Simulation summary

1. amorphous Ta2O5 with 4.7 OH/nm², reaction [C4H9S]* + Ru(EtCp)2 → EtCp* + [C4H9S]Ru(EtCp) (Ru(EtCp)2 = bis(ethylcyclopentadienyl)ruthenium) at a full inhibitor layer of butanethiol (bound by BuSH + OH* → C4H9S* + H2O; 3.1 per nm²), less one molecule per cell,, simulation cell cross-section 1.27 nm²: ωB97M-V//r²SCAN+rVV10 (remark: not checked against measurements; one patch of a glass that a learned potential made; the slab has a lower form) reaction energy (from the separated reactants to the separated products) 1.46 eV
2. hydroxylated β-Ga2O3(010) with a terminal-OH coverage of 5.8 per nm² and a bridging-OH coverage of 5.8 per nm², reaction O-H* + SnBr4 → O-SnBr3* + HBr (first ligand exchange), periodic surface cell, 1.37 nm²: transition-state theory on ωB97M-V//r²SCAN+rVV10 (remark: r2SCAN+rVV10 missed its lab check on barriers; a higher saddle may lie on the way; a lower path may exist; the products lie above the transition state) log10 of the rate of crossing the barrier in s⁻¹ (from the gas at 1 Torr, per free site, 400 °C) 0.4, log10 of the rate constant of crossing the barrier in s⁻¹ (from the adsorbed state, 100 °C) -6.5, log10 of the rate constant of crossing the barrier in s⁻¹ (from the adsorbed state, 200 °C) -2.4, log10 of the rate constant of crossing the barrier in s⁻¹ (from the adsorbed state, 300 °C) 0.3, log10 of the rate constant of crossing the barrier in s⁻¹ (from the adsorbed state, 400 °C) 2.2
3. Hf0.5Zr0.5O2 in the polar orthorhombic Pca2_1 phase, epitaxial constraint: polar phase (111), biaxial strain -2%, orientation of lowest energy for this phase, 1 SQS, Hf16Zr16O64: HSE06 on r²SCAN+rVV10 geometries (remark: not checked against measurements) highest filled level relative to the polar Pca21 film's (aligned at the anions) 0.00 eV, lowest empty level relative to the polar Pca21 film's (aligned at the anions) 0.00 eV
4. freestanding (0001)-oriented film of wurtzite AlN (P63mc, 6 cation layers thick), 2×2 cell, with 1 × (N³⁻ added on the positive face and N³⁻ taken off on the negative face) per 33 Å² cell: PBEsol on r²SCAN+rVV10 geometries (remark: not checked against measurements; unsure, as the film's gap is nearly or fully closed in r2SCAN+rVV10) surface energy (mean of both faces) 3.2 J/m2, energy relative to the bulk wurtzite (P63mc) phase 557.0 meV per cation, energy change from the bare film (per pair of charges put on the faces, negative if favorable) -1.657 eV, vacuum level at the polarization's positive face minus that at its negative face -0.08 eV